With DFT-r2SCAN, we obtain for Ca1 Sc2 Te4 (#62) a D_calc of 5.05 g/cc, a formation energy with respect to competing phases of 30 meV per atom and a crystal binding energy relative to isolated atoms of 4.30 eV per atom.
Calculations on Sc3HfHgB7 (P-3m1) with DFT-r2SCAN yield a mean atomic volume of 11.4 Å³/atom.
With DFT-r2SCAN, we obtain for Ru8C8H (#187) (no spin) an E_form of 0.68 eV per atom.
Calculations on La2 Na2 O10 Si1 V2 (#139) with DFT-r2SCAN yield a mean atomic volume of 11.5 Å³/atom.
With DFT-r2SCAN, we obtain for Ru3SeS5 (Pmn21) an E_form of -0.63 eV per atom.
Calculations on F1 H5 Na6 S4 Si2 (#5) with DFT-HSE06 yield a magnetization M of 0.00 Bohr magnetons per atom.
With DFT-r2SCAN, we obtain for B2 Co1 Ir4 Si1 Zn2 (#127) a mean atomic volume of 11.8 Å³/atom.
Experimentally, Sb2O5 (C2/c) has a density of 6.7 g/cm³. With DFT-HSE06, we obtain for diantimony pentoxide (Sb2O5) (#15) a calculated minimum vertical gap between the valence and conduction bands of 2.47 eV and a D_calc of 6.68 g/cc.